DFT results

compound; symmetry; functional; C44 [GPa]; C55 [GPa]; C66 [GPa]; C15 [GPa]; C25 [GPa]; C35 [GPa]
La8CoRuPt2 intermetallic; P2/m; r²SCAN; 4.1; 15.6; 20.2; -8.4; 0.9; 0.8